Crystal & Symmetry & Method & Formation energy [eV per atom] \\
\hline
orthorhombic In4Se5Te & Imma & r²SCAN+rVV10 & -0.62 \\
hexagonal Au2Bi2CsLa & P6_3/mmc & r²SCAN & -0.74 \\